DFT results

Ca2Pd2Bi, (100)-oriented film, thickness t ≈ 8 Å (ordered-cell indices), Sr substitution at the outermost Ca sites | rev-vdW-DF2 | work function Φ 2.60 eV
BaIr2BAs in I4mm, #107, (100) surface, 7.9 Å slab | DFT (LDA) | work function Φ 4.05 eV
V2PdAgS4 in P-3m1, #164, (11-20) surface, 6.2 Å slab | DFT-PBEsol | work function Φ 4.70 eV
WMo in Cmme, (010) surface, 8.9 Å film | DFT-PBEsol | work function Φ 4.80 eV
MnP-type zirconium monotelluride in Pnma, #62, (110) surface, 6.7 Å slab | r²SCAN+D3(BJ)-ATM+SOC (remark: doubtful: the cells may differ in a second way, such as a distortion that only some of them made, so their differences needn't come from the stated change) | work function Φ 3.69 eV
dizirconium carbide (Zr2C) in R-3m, #166, (10-11) surface, 11.3 Å slab | WC | work function Φ 3.20 eV
MnNi2Al3, (110)-oriented film, roughly 8 Å in thickness, outermost Al sites occupied by Ga | DFT-PBEsol | work function Φ 4.81 eV
Ir4Cu in I4/m, #87, (101) surface, 6.4 Å slab | SCAN+rVV10 | work function Φ 5.08 eV
ZrPtZnIn in F-43m, #216, (110) surface, 6.9 Å slab | DFT-PBEsol | work function Φ 4.37 eV
LaNiSi2, (11-20) film, about 8 Å thick (on the ordered crystal's own axes) | DFT (r2SCAN) | work function Φ 3.50 eV
Mg3Au2Zn2 in Cmmm, #65, (100) surface, 10.1 Å slab | DFT (LDA) | work function Φ 4.33 eV
MnPd4Cu4, (110) film, about 11 Å thick (on the ordered crystal's own axes) | hybrid DFT (HSE06) | work function Φ 4.78 eV
SrLaSi3 in Cmcm, #63, (100) surface, 9.0 Å slab | optB88-vdW | work function Φ 2.71 eV
corundum-type divanadium trioxide in R-3c, #167, (11-20) surface, 9.5 Å slab | DFT-PBEsol (remark: doubtful) | work function Φ 4.15 eV; vs lab value: V2O3 (R-3c): work function = 4.9 eV (photoemission spectroscopy)
Mn3Au4 in I4/mmm, #139, (110) surface, 11.7 Å slab | DFT-PBEsol (remark: not the ground state) | work function Φ 4.81 eV
HfCu2In, (110)-oriented film, roughly 9 Å in thickness, outermost Cu sites occupied by Au | hybrid DFT (HSE06) | work function Φ 4.81 eV
Fe2Pt2PdNi in Cm, #8, (010) surface, 7.6 Å slab | HSE12 | work function Φ 4.61 eV
Fe5Co in P-3m1, #164, (11-20) surface, 7.9 Å slab | vdW-DF2 | work function Φ 5.18 eV
AgIn, (100)-oriented film, thickness t ≈ 13 Å (ordered-cell indices), Sn substitution at the outermost In sites | DFT-PBEsol | work function Φ 4.11 eV
BaCaZn in P4/nmm, (100) surface, 9.6 Å film | hybrid DFT (HSE06) | work function Φ 2.68 eV
Ni2AuGa in Pmma, #51, (100) surface, 8.9 Å slab | TM | work function Φ 4.43 eV
CaCu2GaGe in Imm2, #44, (010) surface, 12.2 Å slab | HSE03 | work function Φ 3.66 eV
CoPtCu in P4mm, #99, (110) surface, 5.7 Å slab | WC | work function Φ 5.11 eV
TaWGe2Si2 in P4/mmm, #123, (110) surface, 9.3 Å slab | hybrid DFT (HSE06) | work function Φ 4.38 eV